DFT results

Within transition-state theory on optB88-vdW//r2SCAN+rVV10, the reaction O-H* + HfCl4 → O-HfCl3* + HCl at a full inhibitor layer of 1,2,4-triazole (bound by triazole + OH* → C2H2N3* + H2O; 3.4 per nm²) on amorphous SiO2 with 4.1 OH per 100 Å² of surface (surface cell area 1.45 nm², p = 10 Pa) (remark: not checked against measurements; one patch of a glass that a learned potential made; the slab has a lower form; with estimated vibrations) is found to have a log10 of the forward rate constant from the adsorbed state (s⁻¹) at 250 °C of -9.8.